DFT results

r²SCAN+rVV10 predicts that a short-circuited Mo(110)/Hf<sub>0.5</sub>Zr<sub>0.5</sub>O<sub>2</sub>(001)/Mo(110) capacitor with a polar Pca2_1 film (8 cation planes thick, ordered alloy, bcc Mo strained to fit the film, abrupt single-domain model, polarization counted from cubic fluorite, with Nb in place of all the outermost cations and 1/2 O added for each outermost cation at its top interface, polarized toward the top interface, planes counted from the interface that the polarization points away from) (remark: not checked against measurements) has an out-of-plane polar cation-anion offset in cation plane 2 of 0.28 Å, an out-of-plane polar cation-anion offset in cation plane 3 of 0.29 Å, an out-of-plane polar cation-anion offset in cation plane 4 of 0.29 Å, an out-of-plane polar cation-anion offset in cation plane 5 of 0.30 Å, an out-of-plane polar cation-anion offset in cation plane 6 of 0.30 Å and an out-of-plane polar cation-anion offset in cation plane 7 of 0.31 Å.